amorphous indium-gallium oxide (1:5 In:Ga), 13 O atoms (those within 4 Å of the defect) at an O vacancy holding one H (charge +1; as H on metal; the missing O was bonded to 1 In and 2 Ga; nearest metals Ga at 2.0 Å, In at 2.1 Å, Ga at 3.0 Å, Ga at 3.1 Å and Ga at 3.6 Å); DFT-r2SCAN (remark: not checked against measurements; a learned potential made the glass; without the cell's charged background, about 0.2 eV higher per unit of positive charge); mean initial-state O 1s binding-energy shift (relative to the same atoms without the defect): 0.04 eV
amorphous indium-zinc oxide (1:5 In:Zn), 12 O atoms (those within 4 Å of the defect) at an O vacancy (charge +2; the missing O was bonded to 4 Zn; nearest metals Zn at 2.0 Å, Zn at 2.1 Å, Zn at 2.3 Å, Zn at 2.5 Å and Zn at 3.3 Å); DFT-r2SCAN (remark: not checked against measurements; a learned potential made the glass; includes a lasting rearrangement of the glass; without the cell's charged background, about 0.2 eV higher per unit of positive charge); mean initial-state O 1s binding-energy shift (relative to the same atoms without the defect): 0.19 eV
amorphous gallium-zinc oxide (1:1 Ga:Zn), 12 O atoms (those within 4 Å of the defect) at an O vacancy (charge 0; the missing O was bonded to 1 Ga and 3 Zn; nearest metals Zn at 1.6 Å, Ga at 1.6 Å, Zn at 1.8 Å, Ga at 3.0 Å and Zn at 3.0 Å); DFT-r2SCAN (remark: not checked against measurements; a learned potential made the glass); mean initial-state O 1s binding-energy shift (relative to the same atoms without the defect): -0.08 eV
non-crystalline InGaZnO4 formed by cooling at 3 kelvin per picosecond, 11 O atoms (those within 4 Å of the defect) at an O vacancy (charge +2; the missing O was bonded to 1 In, 1 Ga and 1 Zn; nearest metals In at 2.1 Å, Ga at 2.4 Å, Zn at 2.7 Å, Ga at 3.6 Å and Ga at 3.7 Å); DFT-r2SCAN (remark: not checked against measurements; a learned potential made the glass; includes a lasting rearrangement of the glass; without the cell's charged background, about 0.2 eV higher per unit of positive charge); mean initial-state O 1s binding-energy shift (relative to the same atoms without the defect): 0.35 eV
amorphous indium-gallium oxide (1:2 In:Ga), 14 O atoms (those within 4 Å of the defect) at an O vacancy holding one H (charge -1; as H on metal; the missing O was bonded to 3 Ga; nearest metals Ga at 2.0 Å, Ga at 2.0 Å, Ga at 2.6 Å, In at 3.2 Å and Ga at 3.3 Å); DFT-r2SCAN (remark: not checked against measurements; a learned potential made the glass; metals trap two of the electrons, and in HSE06 such forms are almost never as stable as charge +1; without the cell's charged background, about 0.2 eV higher per unit of positive charge); mean initial-state O 1s binding-energy shift (relative to the same atoms without the defect): -0.19 eV
amorphous indium gallium zinc oxide with an atomic ratio of In:Ga:Zn = 1:4:1, 12 O atoms (those within 4 Å of the defect) at an O vacancy holding one H (charge +1; as H on metal; the missing O was bonded to 1 In, 2 Ga and 1 Zn; nearest metals Ga at 1.8 Å, Zn at 2.1 Å, Ga at 2.3 Å, In at 2.4 Å and Ga at 3.5 Å); DFT-r2SCAN (remark: not checked against measurements; a learned potential made the glass; without the cell's charged background, about 0.2 eV higher per unit of positive charge); mean initial-state O 1s binding-energy shift (relative to the same atoms without the defect): 0.20 eV
amorphous indium gallium zinc oxide with an atomic ratio of In:Ga:Zn = 1:1:2, 10 O atoms (those within 4 Å of the defect) at interstitial H (charge -1; as H on metal; nearest metals Zn at 1.7 Å, In at 2.0 Å, In at 2.8 Å, Zn at 3.1 Å and Ga at 3.4 Å); DFT-r2SCAN (remark: not checked against measurements; a learned potential made the glass; usually not the lowest form at this charge; without the cell's charged background, about 0.2 eV higher per unit of positive charge); mean initial-state O 1s binding-energy shift (relative to the same atoms without the defect): -0.15 eV
amorphous indium-zinc oxide (2:1 In:Zn), 11 non-hydroxyl O atoms (those within 4 Å of the defect) at interstitial H (charge +1; as a hydroxyl; nearest metals Zn at 2.4 Å, Zn at 2.6 Å, In at 2.7 Å, In at 2.9 Å and In at 2.9 Å); DFT-r2SCAN (remark: not checked against measurements; a learned potential made the glass; without the cell's charged background, about 0.2 eV higher per unit of positive charge); mean initial-state O 1s binding-energy shift (relative to the same atoms without the defect): 0.12 eV
amorphous gallium-zinc oxide (1:5 Ga:Zn), 11 non-hydroxyl O atoms (those within 4 Å of the defect) at interstitial H (charge -1; as a hydroxyl; nearest metals Zn at 2.3 Å, Zn at 2.4 Å, Zn at 2.6 Å, Ga at 2.6 Å and Zn at 2.6 Å); DFT-r2SCAN (remark: not checked against measurements; a learned potential made the glass; metals trap two of the electrons, and in HSE06 such forms are almost never as stable as charge +1; includes a lasting rearrangement of the glass; without the cell's charged background, about 0.2 eV higher per unit of positive charge); mean initial-state O 1s binding-energy shift (relative to the same atoms without the defect): -0.05 eV
amorphous indium-gallium oxide (1:1 In:Ga), 14 O atoms (those within 4 Å of the defect) at an O vacancy (charge 0; the missing O was bonded to 3 Ga; nearest metals Ga at 1.4 Å, Ga at 1.9 Å, Ga at 2.3 Å, In at 3.4 Å and Ga at 3.7 Å); DFT-r2SCAN (remark: not checked against measurements; a learned potential made the glass); mean initial-state O 1s binding-energy shift (relative to the same atoms without the defect): -0.12 eV